Calculations on the 13 O atoms (those within 4 Å of the defect) at an O vacancy (charge +2; the missing O was bonded to 3 In and 1 Ga; nearest metals In at 2.0 Å, In at 2.2 Å, Ga at 2.4 Å, In at 2.8 Å and Zn at 3.6 Å) in low-density a-InGaZnO4 (ρ = 4.75 g/cm³) with DFT-r2SCAN (remark: not checked against measurements; a learned potential made the glass; includes a lasting rearrangement of the glass; without the cell's charged background, about 0.2 eV higher per unit of positive charge) yield an average initial-state O 1s core-level binding energy shift relative to the same atoms in the defect-free structure of 0.24 eV.
With DFT-r2SCAN, we obtain for the 13 O atoms (those within 4 Å of the defect) at an O vacancy (charge +2; the missing O was bonded to 1 Ga and 2 Zn; nearest metals Zn at 2.4 Å, Zn at 2.5 Å, Ga at 3.0 Å, Zn at 3.1 Å and Ga at 3.3 Å) in a-In–Ga–Zn–O with cation ratio In:Ga:Zn = 1:1:2 (remark: not checked against measurements; a learned potential made the glass; without the cell's charged background, about 0.2 eV higher per unit of positive charge) an average initial-state O 1s core-level binding energy shift relative to the same atoms in the defect-free structure of 0.20 eV.
Calculations on the 16 O atoms (those within 4 Å of the defect) at an O vacancy with one H 2.6 Å away (charge -1; as H on metal; the missing O was bonded to 1 In, 1 Ga and 2 Zn; the metals nearest to the vacant site are Ga at 1.6 Å, In at 1.7 Å, Zn at 2.2 Å, Zn at 2.3 Å and Zn at 3.6 Å) in a-In–Ga–Zn–O with cation ratio In:Ga:Zn = 2:1:1 with DFT-r2SCAN (remark: not checked against measurements; a learned potential made the glass; metals trap two of the electrons, and in HSE06 such forms are almost never as stable as charge +1; without the cell's charged background, about 0.2 eV higher per unit of positive charge) yield an average initial-state O 1s core-level binding energy shift relative to the same atoms in the defect-free structure of -0.09 eV.
Calculations on the 11 O atoms (those within 4 Å of the defect) at interstitial H (charge -1; as H on metal; nearest metals Ga at 1.6 Å, In at 2.1 Å, Ga at 3.0 Å, Ga at 3.0 Å and Ga at 3.3 Å) in amorphous In-Ga oxide (In:Ga = 1:5) with DFT-r2SCAN (remark: not checked against measurements; a learned potential made the glass; usually not the lowest form at this charge; without the cell's charged background, about 0.2 eV higher per unit of positive charge) yield an average initial-state O 1s core-level binding energy shift relative to the same atoms in the defect-free structure of -0.19 eV.
With DFT-r2SCAN, we obtain for the 12 O atoms (those within 4 Å of the defect) at an O vacancy (charge 0; the missing O was bonded to 1 Ga and 3 Zn; nearest metals Zn at 1.4 Å, Ga at 1.6 Å, Zn at 2.4 Å, Zn at 2.6 Å and Zn at 3.3 Å) in amorphous In-Ga-Zn oxide (In:Ga:Zn = 1:3:6) (remark: not checked against measurements; a learned potential made the glass; includes a lasting rearrangement of the glass) an average initial-state O 1s core-level binding energy shift relative to the same atoms in the defect-free structure of -0.11 eV.
With DFT-r2SCAN, we obtain for the 9 O atoms (those within 4 Å of the defect) at interstitial H (charge -1; as H on metal; nearest metals Zn at 1.6 Å, Zn at 1.7 Å, Zn at 2.3 Å, Zn at 2.5 Å and Ga at 2.9 Å) in amorphous gallium zinc oxide with an atomic Ga:Zn ratio of 1:2 (remark: not checked against measurements; a learned potential made the glass; usually not the lowest form at this charge; without the cell's charged background, about 0.2 eV higher per unit of positive charge) an average initial-state O 1s core-level binding energy shift relative to the same atoms in the defect-free structure of -0.14 eV.
With DFT-r2SCAN, we obtain for the 13 O atoms (those within 4 Å of the defect) at an O vacancy (charge 0; the missing O was bonded to 3 In and 1 Ga; nearest metals Ga at 1.6 Å, In at 2.0 Å, In at 2.3 Å, In at 2.7 Å and Ga at 3.4 Å) in amorphous indium gallium oxide with an atomic In:Ga ratio of 3:1 (remark: not checked against measurements; a learned potential made the glass; it may ionize in a larger cell) an average initial-state O 1s core-level binding energy shift relative to the same atoms in the defect-free structure of 0.06 eV.
Calculations on the 13 O atoms (those within 4 Å of the defect) at an O vacancy (charge +2; the missing O was bonded to 3 In and 1 Zn; nearest metals Zn at 2.1 Å, In at 2.4 Å, In at 2.5 Å, In at 2.6 Å and In at 3.1 Å) in amorphous indium zinc oxide with an atomic In:Zn ratio of 5:1 with DFT-r2SCAN (remark: not checked against measurements; a learned potential made the glass; without the cell's charged background, about 0.2 eV higher per unit of positive charge) yield an average initial-state O 1s core-level binding energy shift relative to the same atoms in the defect-free structure of 0.14 eV.
With DFT-r2SCAN, we obtain for the 13 O atoms (those within 4 Å of the defect) at an O vacancy (charge 0; the missing O was bonded to 2 In and 2 Zn; nearest metals In at 1.8 Å, In at 1.9 Å, Zn at 2.0 Å, Zn at 2.6 Å and Ga at 3.7 Å) in a-In–Ga–Zn–O with cation ratio In:Ga:Zn = 5:1:6 (remark: not checked against measurements; a learned potential made the glass) an average initial-state O 1s core-level binding energy shift relative to the same atoms in the defect-free structure of 0.05 eV.
With DFT-r2SCAN, we obtain for the 12 O atoms (those within 4 Å of the defect) at an O vacancy holding one H (charge +1; as H on metal; the missing O was bonded to 2 In and 1 Ga; nearest metals In at 1.8 Å, In at 2.2 Å, Ga at 2.8 Å, In at 3.2 Å and In at 3.6 Å) in a-In–Ga–Zn–O with cation ratio In:Ga:Zn = 10:1:1 (remark: not checked against measurements; a learned potential made the glass; without the cell's charged background, about 0.2 eV higher per unit of positive charge) an average initial-state O 1s core-level binding energy shift relative to the same atoms in the defect-free structure of 0.11 eV.
With DFT-r2SCAN, we obtain for the 10 O atoms (those within 4 Å of the defect) at interstitial H (charge -1; as H on metal; nearest metals Zn at 1.7 Å, Zn at 1.7 Å, Zn at 1.7 Å, Zn at 3.3 Å and Zn at 3.4 Å) in amorphous In-Zn oxide (In:Zn = 1:5) (remark: not checked against measurements; a learned potential made the glass; usually not the lowest form at this charge; without the cell's charged background, about 0.2 eV higher per unit of positive charge) an average initial-state O 1s core-level binding energy shift relative to the same atoms in the defect-free structure of -0.16 eV.
Calculations on the 12 O atoms (those within 4 Å of the defect) at an O vacancy holding one H (charge -1; as H on metal; the missing O was bonded to 3 Ga; nearest metals Ga at 1.6 Å, Ga at 1.7 Å, Ga at 2.2 Å, Zn at 3.3 Å and Ga at 3.5 Å) in amorphous gallium zinc oxide with an atomic Ga:Zn ratio of 2:1 with DFT-r2SCAN (remark: not checked against measurements; a learned potential made the glass; metals trap two of the electrons; without the cell's charged background, about 0.2 eV higher per unit of positive charge) yield an average initial-state O 1s core-level binding energy shift relative to the same atoms in the defect-free structure of -0.23 eV.
With PBEsol on HSE06 geometries, we obtain for the model's 3 O atoms bonded to two Hf and one Ga in the amorphous HfO2 in a stack of a-HfO2/a-InGa3Zn2O8 stack (remark: atoms' shifts narrowly missed their lab check; one small model of the interface) a mean O 1s chemical shift (initial state) from the average binding energy in the bulk-like region of the amorphous HfO2 of 0.47 eV, a lowest initial-state shift ΔEB of the O 1s level relative to its mean in the interior of the amorphous HfO2 of 0.30 eV and a maximum O 1s binding-energy shift in the initial-state approximation, referenced to the mean in the amorphous HfO2 interior of 0.65 eV.
With DFT-r2SCAN, we obtain for the 11 non-hydroxyl O atoms (those within 4 Å of the defect) at interstitial H (charge +1; as a hydroxyl; nearest metals Zn at 2.5 Å, Zn at 2.6 Å, Zn at 2.6 Å, Zn at 2.7 Å and Zn at 2.9 Å) in amorphous indium zinc oxide with an atomic In:Zn ratio of 1:2 (remark: not checked against measurements; a learned potential made the glass; without the cell's charged background, about 0.2 eV higher per unit of positive charge) an average initial-state O 1s core-level binding energy shift relative to the same atoms in the defect-free structure of 0.05 eV.
With DFT-r2SCAN, we obtain for the 12 O atoms (those within 4 Å of the defect) at an O vacancy holding one H (charge +1; as H on metal; the missing O was bonded to 3 Ga; nearest metals Ga at 1.7 Å, Ga at 1.9 Å, Ga at 2.4 Å, Ga at 3.6 Å and Ga at 3.8 Å) in a-In–Ga–Zn–O with cation ratio In:Ga:Zn = 1:4:1 (remark: not checked against measurements; a learned potential made the glass; without the cell's charged background, about 0.2 eV higher per unit of positive charge) an average initial-state O 1s core-level binding energy shift relative to the same atoms in the defect-free structure of 0.27 eV.
Calculations on the 10 O atoms (those within 4 Å of the defect) at an O vacancy (charge +2; the missing O was bonded to 2 In, 1 Ga and 1 Zn; nearest metals Ga at 2.1 Å, Zn at 2.4 Å, In at 2.4 Å, In at 2.7 Å and Ga at 3.0 Å) in a-In–Ga–Zn–O with cation ratio In:Ga:Zn = 2:1:2 with DFT-r2SCAN (remark: not checked against measurements; a learned potential made the glass; includes a lasting rearrangement of the glass; without the cell's charged background, about 0.2 eV higher per unit of positive charge) yield an average initial-state O 1s core-level binding energy shift relative to the same atoms in the defect-free structure of 0.24 eV.